First-principles data

| crystal | system | theory | remark | result |
|---|---|---|---|---|
| amorphous SiO₂ film surface with an areal OH density of 4.1/nm² | reaction O-H* + AlMe3 → O-AlMe2* + CH4 (AlMe3 = trimethylaluminium) at a full inhibitor layer of bis(dimethylamino)dimethylsilane (bound by SiMe2(NMe2)2 + H* → SiC4H12N* + C2H7N; 2.1 per nm²), at a gas pressure of 10 Pa, in a 1.45 nm² simulation cell | transition-state theory on ωB97M-V//r2SCAN+rVV10 | not checked against measurements; one patch of a glass that a learned potential made; the slab has a lower form; with estimated vibrations | activation energy of the reaction from the adsorbed state, from the local Arrhenius slope at 250 °C 1.30 eV; log10 of the forward rate constant from the adsorbed state (s⁻¹) at 250 °C 0.5; log kb (base 10, backward reaction, s⁻¹) at 250 °C -6.2; log10 of the reaction probability per impingement at T = 250 °C -6.1 |
| amorphous Si3N4 with 4.3 NH2 and 4.3 NH per nm² | reaction N-H* + Hf(NMe2)4 → N-Hf(NMe2)3* + HNMe2 (Hf(NMe2)4 = tetrakis(dimethylamido)hafnium) at a full inhibitor layer of butanoic acid (bound by nPrCOOH + NH2* → C4H7O2* + NH3; 4.3 per nm²), less one molecule per cell,, 1.16 nm² cell, gas at 10 Pa | transition-state theory on HSE06-D3(BJ)//r2SCAN+rVV10 | not checked against measurements; an unconfirmed saddle; its edge-sharing tetrahedra may be unusually reactive; one patch of a glass that a learned potential made; the slab has a lower form; with estimated vibrations | activation energy of the reaction from the adsorbed state, from the local Arrhenius slope at 250 °C 2.12 eV; log10 of the forward rate constant from the adsorbed state (s⁻¹) at 250 °C -11.8; log kb (base 10, backward reaction, s⁻¹) at 250 °C 12.5; log10 of the reaction probability per impingement at T = 250 °C -24.9 |
| bare W(110) slab | reaction HfI4 → HfI3* + I* at a full inhibitor layer of acetic acid (bound by AcOH → C2H3O2* + ½ H2; 7.4 per nm²), less one molecule per cell,, at a gas pressure of 10 Pa, in a 1.48 nm² simulation cell | transition-state theory on r2SCAN+rVV10 | not checked against measurements; the inhibitors move aside, over an unknown barrier; with estimated vibrations | activation energy of the reaction from the adsorbed state, from the local Arrhenius slope at 250 °C 1.50 eV; log10(A / s⁻¹) for the reaction from the adsorbed state at 250 °C 12.1; log10 of the forward rate constant from the adsorbed state (s⁻¹) at 250 °C -2.3; log kb (base 10, backward reaction, s⁻¹) at 250 °C 11.5; lg(rf / s⁻¹) per site, reverse reaction excluded, T = 250 °C -12.0 |
| bare Ru(0001) | reaction HfCl4 → HfCl3* + Cl* at a full inhibitor layer of benzotriazole (bound by benzotriazole → C6H5N3*; 1.9 per nm²), 1.57 nm² cell, gas at 10 Pa | transition-state theory on r2SCAN+rVV10 | not checked against measurements; with estimated vibrations | activation energy of the reaction from the adsorbed state, from the local Arrhenius slope at 250 °C 0.33 eV; log10(A / s⁻¹) for the reaction from the adsorbed state at 250 °C 13.1; log10 of the forward rate constant from the adsorbed state (s⁻¹) at 250 °C 10.0; log kb (base 10, backward reaction, s⁻¹) at 250 °C 11.5; lg(rf / s⁻¹) per site, reverse reaction excluded, T = 250 °C 4.1 |
| amorphous Al₂O₃ film surface with an areal OH density of 7.2/nm² | reaction O-H* + Hf(NMe2)4 → O-Hf(NMe2)3* + HNMe2 (Hf(NMe2)4 = tetrakis(dimethylamido)hafnium) at a full inhibitor layer of (dimethylamino)trimethylsilane (bound by SiMe3(NMe2) + H* → SiC3H9* + C2H7N; 2.7 per nm²), less one molecule per cell,, at a gas pressure of 10 Pa, in a 1.11 nm² simulation cell | transition-state theory on r2SCAN+rVV10 | not checked against measurements; one patch of a glass that a learned potential made; the slab has a lower form; with estimated vibrations | activation energy of the reaction from the adsorbed state, from the local Arrhenius slope at 250 °C 0.24 eV; log10(A / s⁻¹) for the reaction from the adsorbed state at 250 °C 8.6; log10 of the forward rate constant from the adsorbed state (s⁻¹) at 250 °C 6.3; log kb (base 10, backward reaction, s⁻¹) at 250 °C 6.3; log10 of the reaction probability per impingement at T = 250 °C -3.8 |
| clean TiN(100) | reaction SiMe3(NHSiMe3) → SiMe3* + NHSiMe3* (SiMe3(NHSiMe3) = hexamethyldisilazane), at a gas pressure of 10 Pa, in a 1.16 nm² simulation cell | transition-state theory on r2SCAN+rVV10 | this method missed its lab check on sticking probabilities; crowded by its periodic images | activation energy of the reaction from the adsorbed state, from the local Arrhenius slope at 250 °C 1.32 eV; log10(A / s⁻¹) for the reaction from the adsorbed state at 250 °C 11.4; log10 of the forward rate constant from the adsorbed state (s⁻¹) at 250 °C -1.3; log kb (base 10, backward reaction, s⁻¹) at 250 °C -1.1; lg(rf / s⁻¹) per site, reverse reaction excluded, T = 250 °C -6.9 |
| amorphous HfO₂ film surface with an areal OH density of 6.7/nm² | reaction [C4H9O3P]H* + Hf(NEtMe)4 → [C4H9O3P]Hf(NEtMe)3* + HNEtMe (Hf(NEtMe)4 = tetrakis(ethylmethylamido)hafnium) at a full inhibitor layer of butylphosphonic acid (bound by BuPO3H2 + OH* → PC4H10O3* + H2O; 3.3 per nm²), less one molecule per cell,, at a gas pressure of 10 Pa, in a 1.19 nm² simulation cell | transition-state theory on rev-vdW-DF2//r2SCAN+rVV10 | not checked against measurements; an unconfirmed saddle; one patch of a glass that a learned potential made; with estimated vibrations | activation energy of the reaction from the adsorbed state, from the local Arrhenius slope at 250 °C 0.70 eV; log10 of the forward rate constant from the adsorbed state (s⁻¹) at 250 °C 4.4; log10 of the reaction probability per impingement at T = 250 °C -4.9 |